Simulation summary

At the hybrid DFT (HSE06) level, CdAl2Ir21 (Immm) (remark: doubtful: it includes the strain energy of another functional's geometry) shows an excess enthalpy over a mechanical mixture of Fm-3m Ir7Cd and Fm-3m Ir7Al of -13.39 meV atom⁻¹. At the BEEF-vdW level, Cd2AlIr21 (Immm) (remark: doubtful: it includes the strain energy of another functional's geometry) shows an excess enthalpy over a mechanical mixture of Fm-3m Ir7Cd and Fm-3m Ir7Al of -11.29 meV atom⁻¹.